First-principles data

With r2SCAN+D3(BJ)-ATM, we obtain for a 2D slab of ordered Hf0.5Zr0.5S2 (P2/m, No. 10) (1 layer) an enthalpy of formation of -1.8 eV per atom. With DFT-PBEsol, we obtain for LaLu2YO6 (Pm, No. 6) (remark: doubtful) a mh* (harmonic average over directions) of 1.075 m_e. With DFT-PBEsol, we obtain for ordered CuI0.75Cl0.25 (P-43m, No. 215) a birefringence n∥ − n⊥ relative to the optic axis of 0.000. Calculations on the (110) SC16 gallium arsenide surface (Pa-3, No. 205) (12.2 Å film) with DFT-PBEsol yield an electron affinity χ of 4.4 eV. When GaAs (F-43m) is measured, the electron affinity is 4.07 eV (single crystal, (110) face, photoelectric threshold minus gap). Calculations on the (100) CoZrP2 surface (P4/nmm, No. 129) (5.4 Å film) with DFT-PBE yield a DOS near EF (about ±0.2 eV) of 0.776 states/eV per atom. With DFT (LDA), we obtain for AlIn3Sb3N (R3m, No. 160) an enthalpy of formation of 0.0 eV per atom. With PBEsol0, we obtain for ordered CdTe0.5Se0.5 (P-4m2, No. 115) (remark: doubtful: it includes the strain energy of another functional's geometry) an energy of mixing ΔE_mix (reference states: CdTe and CdSe, both in space group F-43m) of 15.28 meV per atom. With SevenNet-0+D3(BJ) (machine-learned potential), we obtain for ordered Zn0.5Cd0.5Ge0.5Si0.5O3 (R3, No. 146) a Voigt–Reuss–Hill shear modulus of 50.87 GPa, a Young's modulus (Voigt–Reuss–Hill average) of 138.1 GPa, a stiffness matrix element C11 of 320.4 GPa, a stiffness matrix element C12 of 150.4 GPa, a stiffness matrix element C13 of 87.54 GPa and a stiffness matrix element C33 of 211.4 GPa. With DFT (LDA), we obtain for the (100) RuPd2NiGe2 surface (P4/nmm, No. 129) (5.5 Å film) a DOS near EF (about ±0.2 eV) of 0.597 states/eV per atom. With DFT-PBEsol, we obtain for ordered Hf0.25Zr0.75 (P63/mmc, No. 194) a V/N of 22 Å³/atom. Calculations on Pd3Au2Ag (Amm2, No. 38) with DFT-PBEsol yield a V/N of 16 Å³/atom. Calculations on Sn-site Sb in α-tin monoxide (25% Sb) with DFT-PBEsol yield a DOS near EF (about ±0.4 eV) of 0.200 states/eV per atom.